Computed values

| Formula | System | Theory | Remark | Transition level below conduction band (0/-1) [eV] | Transition level above valence band (0/-1) [eV] |
|---|---|---|---|---|---|
| N_O in a-InGaZnO₄ | at the oxygen site whose three bonds to indium measured 2.05, 2.06 and 2.12 Å before defect formation | DFT (r2SCAN) | a learned potential made the glass; not checked against measurements, and a related check on crystals missed; a single hole may be bound too weakly; one site in one model | 0.35 | 0.94 |